DFT results

At the rev-vdW-DF2 level, the reaction AlH(N(CH3)2)2* → AlH(N(CH3)2)* + N(CH3)2* on Al-terminated θ-CuAl2(001) shows an Al-N bond length in the transition state (breaking bond) of 3.51 Å, an imaginary frequency of the transition state (magnitude, rigid slab) of 59 cm^-1, a net atomic Bader charges summed over the adsorbate in the transition state of -0.68 e and a ΔE_ZPE‡ for the forward reaction of -0.07 eV.

At the rev-vdW-DF2 level, Al(iPr-amd)(C₂H₅)* → Al(C₂H₅)* + iPr-amd* on Al/Co-terminated CoAl(110) (iPr-amd: N,N'-diisopropylacetamidinate) shows an Al-N bond length in the transition state (breaking bond) of 2.47 Å, an imaginary frequency of the transition state (magnitude, rigid slab) of 48 cm^-1, a net atomic Bader charges summed over the adsorbate in the transition state of -0.17 e and a ΔE_ZPE‡ for the forward reaction of -0.03 eV.

At the rev-vdW-DF2 level, the reaction Al(iPr-amd)I* → AlI* + iPr-amd* on Al/Ni-terminated NiAl(110) (iPr-amd: N,N'-diisopropylacetamidinate) (remark: the saddle has no imaginary mode on a rigid slab; the barrier may be far too high, as the path may not begin at the reactant's lowest pose; DFT didn't follow the whole path) shows an Al-N bond length in the transition state (breaking bond) of 3.80 Å, a net atomic Bader charges summed over the adsorbate in the transition state of -0.47 e and a ΔE_ZPE‡ for the forward reaction of -0.03 eV.

At the rev-vdW-DF2 level, the reaction Al(Me-amd)* → Al* + Me-amd* on Ni(111) (Me-amd: N,N'-dimethylacetamidinate) (remark: DFT didn't follow the whole path) shows an Al-N bond length in the transition state (breaking bond) of 2.83 Å, an imaginary frequency of the transition state (magnitude, rigid slab) of 35 cm^-1, a net atomic Bader charges summed over the adsorbate in the transition state of 0.52 e and a ΔE_ZPE‡ for the forward reaction of -0.01 eV.

At the rev-vdW-DF2 level, the reaction Al(Me-amd)(C2H5)* → Al(C2H5)* + Me-amd* on Al-terminated RuAl(100) (Me-amd: N,N'-dimethylacetamidinate) shows an Al-N bond length in the transition state (breaking bond) of 2.91 Å, an imaginary frequency of the transition state (magnitude, rigid slab) of 58 cm^-1, a net atomic Bader charges summed over the adsorbate in the transition state of -1.32 e and a ΔE_ZPE‡ for the forward reaction of 0.01 eV.

According to rev-vdW-DF2, the reaction Al(N(CH3)2)(Cp)* → Al(Cp)* + N(CH3)2* on Al-terminated Al3Ti(110) has an Al-N bond length in the transition state (breaking bond) of 3.27 Å, an imaginary frequency of the transition state (magnitude, rigid slab) of 45 cm^-1, a net atomic Bader charges summed over the adsorbate in the transition state of -0.76 e and a ΔE_ZPE‡ for the forward reaction of -0.03 eV.

At the rev-vdW-DF2 level, AlH(N(CH₃)₃)* → AlH* + N(CH₃)₃* on the Cu(111) surface shows an Al-N bond length in the transition state (breaking bond) of 3.55 Å, an imaginary frequency of the transition state (magnitude, rigid slab) of 43 cm^-1, a net atomic Bader charges summed over the adsorbate in the transition state of 0.92 e and a ΔE_ZPE‡ for the forward reaction of -0.07 eV.

At the rev-vdW-DF2 level, the formation of Al(CH₃CH(CH₂)CH₃)2* and Me-amd* from Al(CH₃CH(CH₂)CH₃)2(Me-amd)* on a RhAl(110) slab terminated by aluminum and rhodium (Me-amd: N,N'-dimethylacetamidinate) shows an Al-N bond length in the transition state (breaking bond) of 2.65 Å, an imaginary frequency of the transition state (magnitude, rigid slab) of 49 cm^-1, a net atomic Bader charges summed over the adsorbate in the transition state of -0.22 e and a ΔE_ZPE‡ for the forward reaction of -0.01 eV.